{"formula": "reaction Ir(C2H4)2(Cp)* + O* → Ir(C2H4)2* + cyclo[CH(O)CHCHCHCH]* on Ir(100)", "xc": "harmonic transition-state theory on r²SCAN+rVV10//rev-vdW-DF2", "remark": "the same calculation in rev-vdW-DF2 missed its lab check on barriers; the path may rise further; a lower minimum lies just before the saddle; only an estimate, as no saddle converged", "log10 of the forward rate coefficient in s⁻¹ per surface site at 200 °C, for unit coverages of the reactants": 9.0, "log10 of the forward rate coefficient in s⁻¹ per surface site at 300 °C, for unit coverages of the reactants": 9.5, "log10 of the forward rate coefficient in s⁻¹ per surface site at 400 °C, for unit coverages of the reactants": 9.8}
{"formula": "NbC", "sg": "Fm-3m", "case": "Ag migration by the vacancy mechanism, on C's site, paired with a vacancy of C", "xc": "optB86b-vdW on r²SCAN geometries", "remark": "the same calculation in r2SCAN missed its lab check", "Ea for diffusion at constant cv [eV]": 3.09}
{"formula": "amorphous In-Zn-O with In:Zn = 5:1", "case": "O atom (bonded to 3 In and 1 Zn; 3.18 Å from the defect) at interstitial H (charge -1; as H on metal; nearest metals In at 1.9 Å, In at 2.0 Å, Zn at 2.7 Å, In at 2.9 Å and In at 3.5 Å)", "xc": "HSE06 on r²SCAN geometries", "remark": "such values missed their lab check; a learned potential made the glass; usually not the lowest form at this charge; includes a lasting rearrangement of the glass", "¹⁷O quadrupolar coupling constant C_Q [MHz]": -2.04}
{"formula": "β-Ga2O3", "sg": "C2/m", "case": "Zn–S complex (ZnGa–SO), charge 0, spin 1/2, on the Ga site with 4 O at a mean 1.84 Å and the O site with 3 Ga at a mean 1.91 Å, about Cs symmetry, nucleus: Zn with 3 O at 1.87 to 1.89 Å and 1 S at 2.31 Å, part of the defect, 2.31 Å from the atom with the most spin", "xc": "DFT-HSE06", "remark": "this charge is never the stable one; the isotropic part lacks core polarization", "⁶⁷Zn isotropic hyperfine interaction A_iso [MHz]": -16.0, "axial hyperfine parameter b(⁶⁷Zn) (where A∥ = a + 2b) [MHz]": 2.88}
{"formula": "Si", "sg": "P63/mmc", "case": "hexagonal-diamond structure, in tension along [2-1-10], other stresses relaxed", "xc": "DFT-r2SCAN", "remark": "not checked against measurements", "engineering strain corresponding to the ideal tensile strength [%]": 25}
{"formula": "β-Si3N4", "sg": "P63/m", "case": "P on Si's site next to a vacancy of N, on the N site with 3 Si neighbours at a mean 1.74 Å, net spin 0 μB at charge 0 and 1 μB at charge -1", "xc": "HISS", "remark": "one charge is never the lowest (negative U)", "offset ΔQ of the potential energy curve minima for charge states 0 and -1 [amu^½ Å]": 1.73, "peak atomic displacement for the 0/-1 charge-state pair [Å]": 0.15}
{"formula": "ScF2(H2O)–OSc(OH)2(H2O) + H3O⁺(aq) (Sc–O acid hydrolysis, Sc2O3 cluster model)", "case": "hydrolytic pathway, 1 M etchant, 3 added explicit waters", "xc": "PBE0-D3(BJ)/SMD//B3LYP-D4", "remark": "this method missed its lab check; includes the metal's uptake of water; the metal may hold too few waters; forms with a further bridge, which can be much lower, were left out", "ΔG of the reactant complex vs. separated reactants (25 °C) [kJ mol⁻¹]": -105.2, "ΔGTS relative to the free reactants for Sc–O bond scission at 25 °C [kJ mol⁻¹]": -63.4}
{"formula": "the reaction CH3NH* → CH3N* + H* on Al/Cu-terminated θ-CuAl2(101)", "xc": "r²SCAN+rVV10//rev-vdW-DF2", "remark": "not checked against measurements", "reaction energy with each species adsorbed separately [eV]": 0.10}
{"formula": "rutile SnO2", "sg": "P42/mnm", "case": "Ga on Sn's site next to Sb on Sn's site, in its lowest form at each charge", "xc": "DFT-HSE06", "remark": "the pair may not be bound; its two charges lie on unlike sites or axes; not checked against measurements", "transition level ε(+/2+) measured from the VBM [eV]": 0.02, "linear pressure coefficient of ε(+2/+1) − E_VBM [meV/GPa]": -12, "rate of change with pressure of EC − ET for the (+2/+1) level [meV/GPa]": 67}
{"formula": "F interstitial near the amorphous Al2O3/amorphous InGaZn4O7 interface", "case": "0.3 Å from interface 1 on the a-Al2O3 side, q = +3: 2 Al neighbours, q = -1: 1 Al + 1 Zn neighbours", "xc": "DFT-HSE06", "remark": "one site in one model; the glass itself may hold the carrier; includes a wider rearrangement of the stack; involves a charge at which the stack's own anions bond to each other; the defect moves or rebonds away from this site; not converged with the cell's size; its depth differs with its charge; this method missed its lab check; includes rebonding", "total mass-weighted displacement, +3/-1 [amu^½ Å]": 21.0}
{"formula": "baddeleyite (ZrO2)", "case": "Hf–F complex (HfZr–FO), charge +1, on the O site with 3 Zr at 2.05 to 2.16 Å, atom: O with 1 Hf at 2.07 Å and 3 Zr at 2.16 to 2.29 Å, 2.1 Å from the defect", "xc": "r²SCAN ΔSCF", "remark": "such values missed their lab check", "O 1s binding energy shift with respect to the corresponding site in the pristine bulk [eV]": 0.38, "O 1s core-level binding energy shift relative to the average over O sites in the perfect crystal [eV]": 0.60, "initial-state contribution to the O 1s core-level shift relative to the same site in the perfect crystal [eV]": 0.30, "screening contribution to the O 1s binding-energy shift with respect to the corresponding site in the pristine crystal [eV]": 0.08}
{"formula": "atomic phosphorus adsorbed on rhodium (100)", "xc": "RPBE//rev-vdW-DF2", "remark": "the same calculation in rev-vdW-DF2 missed its lab check", "energy of formation from PH3(g) and H2(g) [eV]": -2.50}
{"formula": "m-HfO2", "case": "Sr–S complex (SrHf–SO), charge -1, spin 1/2, on the O site with 3 Hf at a mean 2.08 Å, about C1 symmetry, nucleus: Hf with 6 O at 2.02 to 2.21 Å and 1 S at 2.49 Å, 2.49 Å from the atom with the most spin", "xc": "DD-PBE0 on HSE06 geometries", "remark": "this charge is never the stable one; the isotropic part lacks core polarization", "isotropic hyperfine coupling constant of ¹⁷⁷Hf [MHz]": -11.9, "dipolar ¹⁷⁷Hf hyperfine coupling constant T (A∥ = a_iso + 2T) [MHz]": -0.65}
{"formula": "amorphous In-Ga-O with In:Ga = 3:1", "case": "O atom (bonded to 3 In; 2.56 Å from the defect) at an O vacancy (charge +2; the missing O was bonded to 4 In; nearest metals In at 2.2 Å, In at 2.4 Å, In at 2.7 Å, In at 2.7 Å and In at 3.3 Å)", "xc": "HSE06 on r²SCAN geometries", "remark": "such values missed their lab check; a learned potential made the glass; includes a lasting rearrangement of the glass", "¹⁷O quadrupolar coupling constant C_Q [MHz]": 5.55}
{"formula": "near-interface oxygen vacancy in a-HfO2/a-In2O3", "case": "within a-HfO2, 3.2 Å beyond interface 1, first shell of 3 Hf", "xc": "HISS", "remark": "one site in one model; shallow levels aren't counted; the defect moves or rebonds away from this site; a nearby site is lower; a lower state of another sort isn't counted; a lower structure may be missing", "lowest-formation-energy charge state across the whole amorphous In2O3 band gap [e]": 2}
{"formula": "IrSi", "sg": "Pnma", "case": "substitutional Be impurity at the Si site (BeSi), element-rich limits at μi = μi(pure element) or where a vacancy formation energy reaches zero, other compounds neglected", "xc": "PBEsol on r²SCAN geometries", "remark": "not checked against measurements", "solution energy of Be under Ir-rich conditions, relative to bulk Be [eV]": -0.23, "solution energy of Be under Si-rich conditions, relative to bulk Be [eV]": 1.22}
{"formula": "(101) surface of α-cristobalite SiO2 with 4.9 Q³ silanols per nm²", "case": "reaction O-Sn(NMe2)2(OH)* + H2O → O-Sn(NMe2)(OH)2* + HNMe2 (co-reactant's ligand exchange; following O-H* + Sn(NMe2)4 → O-Sn(NMe2)3* + HNMe2 and then O-Sn(NMe2)3* + H2O → O-Sn(NMe2)2(OH)* + HNMe2; the grafted Sn is bonded to one O of the surface), in-plane supercell area of 1.63 nm²", "xc": "HSE06-D3(BJ)//r²SCAN+rVV10", "post-reaction slab LUMO (vs. vacuum, any volatile product removed) [eV]": -2.09}
{"formula": "Al at the coincidence interface of Ru(0001) with two sheets of graphene", "case": "0.82 nm² per solute atom, 13:16 coincidence of surface unit cells, 13.9° in-plane rotation, strain in graphene of -1% and -1%", "xc": "rev-vdW-DF2", "remark": "the same calculation in r2SCAN missed its lab check; an idealized interface, with no sites tried inside the graphene", "Rice-Wang cohesion enhancement per segregant atom on the graphene fracture face (negative values indicate embrittlement) [eV]": 3.78}
{"formula": "wurtzite GaN", "case": "Be–B complex (Be_{i}–B_{Ga}), charge +1, spin 1/2, about Cs symmetry, nucleus: N with 1 B at 1.64 Å, 1 Be at 1.80 Å and 3 Ga at 2.04 to 2.11 Å, 1.64 Å from the atom with the most spin, mean of 2 alike", "xc": "DD-PBE0 on HSE06 geometries", "remark": "this charge is never the stable one", "isotropic hyperfine parameter A_iso of ¹⁴N [MHz]": 16.4, "axial part b of the ¹⁴N hyperfine interaction (A∥ = a_iso + 2b) [MHz]": 2.86, "¹⁴N quadrupole coupling constant e²qQ/h [MHz]": 1.37, "spin density integrated over the atom's Voronoi cell [electrons]": 0.056}
{"formula": "wurtzite ZnO", "sg": "P63mc", "case": "Os on Zn's site, in its lowest form at each charge", "xc": "DFT-r2SCAN", "remark": "not checked against measurements", "defect relaxation volume in charge state +3 at EF = E_VBM [Å^3]": 18.2, "relaxation volume in charge state +3 with the Fermi level at the conduction band minimum [Å^3]": 23.1, "biaxial strain coefficient of the formation energy ((001) plane, tensile strain positive) in charge state +3, Fermi energy at the valence-band maximum [meV/%]": -254, "strain derivative of the defect formation energy for uniaxial stress along [100] (tensile strain positive), charge state +3, EF at the VBM, minimum over defect orientations [meV/%]": -68, "maximum strain derivative of the defect formation energy over orientations, uniaxial tension along [100], charge state +3, Fermi level at the VBM [meV/%]": -64}
{"formula": "reaction SiF3-OGa(OH)2(H2O) + HF + H3O⁺ (aqueous Si–O cleavage, Ga silicate cluster model)", "case": "associative route in 1 M pre-associated etchant with 3 extra explicit solvent waters", "xc": "ωB97M-V/SMD//B3LYP-D4", "remark": "this method missed its lab check; includes the metal's uptake of water; the metal may hold too few waters; forms with a further bridge, which can be much lower, were left out", "Eel(reactant complex) − Eel(separated reactants) [kJ mol⁻¹]": -140.7, "electronic energy of transition state 1 (silicon–fluorine bond formation) referenced to the infinitely separated reactants [kJ mol⁻¹]": -123.5, "ΔE_elec of the first intermediate (adduct) vs. separated reactants [kJ mol⁻¹]": -149.7, "second-step (2 H transfers) transition-state electronic energy relative to the reactants at infinite separation [kJ mol⁻¹]": -109.6, "electronic energy of the adduct intermediate IM2 with respect to the separated reactants [kJ mol⁻¹]": -138.2, "electronic energy of the third transition state relative to the separated reactants, Si-O forms and H transfer [kJ mol⁻¹]": -123.6}
{"formula": "zinc-blende SiGe", "sg": "F-43m", "case": "Sn on Ge's site next to interstitial F, an ordered alloy, charge +1, C1 but nearly Cs symmetry", "xc": "DFT-r2SCAN", "remark": "the defect has a further local mode, which wasn't calculated", "bond length r(F–Si) at the defect centre (64-site cell, one-point Brillouin-zone sampling) [Å]": 1.676, "net spin magnetic moment [Bohr magnetons]": 0}
{"formula": "short-circuited capacitor of tetragonal P4mm PbTiO3 (001) between a SrO-terminated SrRuO3(001) bottom electrode and a SrO-terminated SrVO3(001) top electrode", "case": "17 cation planes thick, ending in TiO2, cubic perovskite SrRuO3 and cubic perovskite SrVO3 strained to fit the film, abrupt single-domain model, polarized away from the top interface, planes counted from the interface that the polarization points away from", "xc": "r²SCAN+rVV10", "remark": "not checked against measurements", "polar cation–anion off-centring along the film normal in cation layer 7 [Å]": 0.23, "polar cation–anion off-centring along the film normal in cation layer 8 [Å]": 0.27, "polar cation–anion off-centring along the film normal in cation layer 9 [Å]": 0.22, "polar cation–anion off-centring along the film normal in cation layer 10 [Å]": 0.27, "polar cation–anion off-centring along the film normal in cation layer 11 [Å]": 0.22, "polar cation–anion off-centring along the film normal in cation layer 12 [Å]": 0.27}
{"formula": "SiH3SiH2SiH2(ads) → SiH3SiH2(ads) + SiH2(ads) on ScSi(010) (Sc/Si termination, cell axes c < a < b)", "xc": "rev-vdW-DF2", "remark": "not checked against measurements; an adsorbate has partly split", "reaction energy with each species adsorbed separately [eV]": -0.42}
{"formula": "wurtzite AlN", "sg": "P63mc", "case": "Ca on Al's site next to a vacancy of N, charge +1, spin 1/2, about Cs symmetry, nucleus: Al with 4 N at 1.87 to 1.93 Å, 2.97 Å from the atom with the most spin, mean of 2 alike", "xc": "DD-PBE0 on HSE06 geometries", "remark": "the isotropic part lacks core polarization", "isotropic ²⁷Al HFCC [MHz]": 7.76, "b(²⁷Al) = (A∥ − A_iso)/2 [MHz]": 0.53}
{"formula": "copper (110) (clean starting surface, added sulfur coverage 11.2 nm⁻²)", "case": "recoil ejection of S from the surface, single trajectory, topmost S bonded to 4 Cu atoms of the slab and given 6.542 eV of kinetic energy along the outward normal, 0.72 nm² supercell, T = 0 K", "xc": "r²SCAN molecular dynamics", "PE gain (t = 104.25 fs) [eV]": 5.60}
{"formula": "gaseous Sr(allyl)2", "case": "name: bis(allyl)strontium", "xc": "binary-encounter-Bethe (BEB) theory on G0W0 levels//ωB97X-D3(BJ)", "remark": "not checked against measurements", "electron-impact total ionization cross section (TICS) at 8 eV [Å²]": 0.440, "electron-impact total ionization cross section (TICS) at 10 eV [Å²]": 1.69, "electron-impact total ionization cross section (TICS) at 12 eV [Å²]": 3.01, "electron-impact total ionization cross section (TICS) at 15 eV [Å²]": 5.74, "electron-impact total ionization cross section (TICS) at 20 eV [Å²]": 10.4, "electron-impact total ionization cross section (TICS) at 30 eV [Å²]": 16.6}
{"formula": "SiCl4/Mo3Si(110) (Si-terminated, Si precoverage 8.9 nm⁻²)", "case": "in-plane cell area 1.35 nm²", "xc": "r²SCAN+rVV10//rev-vdW-DF2", "remark": "the same calculation in rev-vdW-DF2 missed its lab check on clean surfaces", "E_ads (negative if bound) [eV]": -0.49, "ΔE_ads relative to the clean surface (positive = weaker adsorption) [eV]": -0.02}
{"formula": "amorphous In-Ga oxide (In:Ga = 1:2)", "case": "O atom (bonded to 2 In and 1 Ga at 1.80 to 2.11 Å), defect-free, quenched sample 8", "xc": "DFT-r2SCAN", "remark": "such values missed their lab check; a learned potential made the glass", "¹⁷O quadrupolar coupling constant C_Q [MHz]": 6.09, "quadrupolar asymmetry": 0.19}
{"formula": "SiH2I2(ads) → SiHI2(ads) + H(ads) on RhSi(011) (MnP structure, b < a < c), Si termination, Si precoverage 12.6 nm⁻²", "case": "in-plane cell area 1.58 nm²", "xc": "optB88-vdW//rev-vdW-DF2", "remark": "not checked against measurements; the search may have missed a lower arrangement of the layer", "reaction energy with each species adsorbed separately [eV]": -0.79}
{"formula": "free-standing TiO2(110) thin film (rutile, P42/mnm, 6 cation layers)", "case": "2×1 cell, bare, doped with 1 N for O and 1 F for O per 38 Å² cell, dopants in the second cation layer", "xc": "LDA on r²SCAN+rVV10 geometries", "remark": "the same calculation in r2SCAN+rVV10 missed its lab check", "energy of segregation from the center of the slab (negative if exothermic) [eV per N]": 0.048}
{"formula": "amorphous InGaZnO4 with 6.9 OH per nm²", "case": "band of the O-H stretch of OH bonded to two Zn (one mode per cell) at the reacting site before the step O-H* + O-ZnEt* → (O)2Zn* + C2H6 (earlier: ZnEt2 binds at O-H and loses Et as C2H6), 1.2 nm² cell", "xc": "rev-vdW-DF2", "remark": "one small patch, and a learned potential made the glass", "average length of the stretching bonds [Å]": 0.982}